{"formula": "In-Ga-Zn oxide (amorphous, 1:4:1 metal atomic ratio)", "case": "Ga atom (neighbours O at 1.89, 1.89, 1.92, 2.01 and 2.02 Å; H at 2.14 Å; nearest metal Ga at 2.91 Å; 2.14 Å from the defect) at interstitial H (charge 0; as H on metal; nearest metals Zn at 2.0 Å, Ga at 2.1 Å, Ga at 2.6 Å, Ga at 2.9 Å and Ga at 3.2 Å)", "xc": "HSE06 on r2SCAN geometries", "remark": "a learned potential made the glass; this form is never the stable one in HSE06", "s-projected atomic spin population (PAW sphere) [electrons]": -0.005, "l = 1 projected spin population in the atom's PAW augmentation sphere [electrons]": -0.004, "atomic d spin population ρ_d within the PAW radius [electrons]": 0.007}
{"formula": "amorphous Al2O3 bearing 7.2 OH groups per square nanometer", "case": "surface O atom (bonded to 3 Al; accepting an H bond from O; 2.9 Å below the adsorbate-free surface's top heavy atom) beside intact adsorbed thiophene, θ = 0.90 nm⁻²", "xc": "HSE06 ΔSCF on r2SCAN+rVV10 geometries", "remark": "its lab check passed, but had no case like this; one small patch, and a learned potential made the glass; the surface is metastable, as it has a lower form; a bond of the surface opens", "oxygen 1s ionisation energy referred to the adsorbate-free surface's vacuum level after calibration against a single measured line [eV]": 535.85, "XPS chemical shift of O 1s from the substrate component [eV]": -0.14}